When Fr$_{2}$TlInI$_{6}$ (Fm-3m) is calculated with r2SCAN+SOC, the volume is 48 Å³ per atom. When Mg$_{6}$AuGa (I4/mmm) is calculated with vdW-DF-cx, the density of states within about 0.2 eV of the Fermi level is 0.329 states/eV per atom. We ran HSE06+D3 on YSeI (Pmmn) (-3% equibiaxial strain in (001)) and found that its volume is 36 Å³ per atom. When ordered AgCl$_{0.75}$Br$_{0.25}$ (I-42m) is calculated with r2SCAN meta-GGA, the lattice constant a is 6.051 Å, the lattice constant c is 12.10 Å, the density is 4.631 g/cm³, the mean distance to the nearest neighbour is 2.606 Å, the shortest distance from Ag to its first shell of neighbours is 2.592 Å and the longest distance from Ag to its first shell of neighbours is 2.701 Å.